Simulation summary

Q: What does DFT-r2SCAN give for orthorhombic YNb3O6 (No. 36)?
A: The volume is 13 Å^3/atom.

Task: estimate the r2SCAN+rVV10 result for orthorhombic Li3B2N2 (No. 71).
Answer: volume 8 Å^3/atom

Q: What does DFT-r2SCAN give for tetragonal LiGa3As2S2 (No. 115)?
A: The volume is 21 Å^3/atom.

Task: estimate the vdW-DF3-opt2 result for monoclinic KCu2Sb (No. 12).
Answer: volume 27 Å^3/atom